Formula; Space group; Functional; Calculated minimum direct band gap [eV]
CuTiSnS4; Imma, orthorhombic; HSE; 0.60
NaLuHg2F6; Cmcm; HSE; 2.79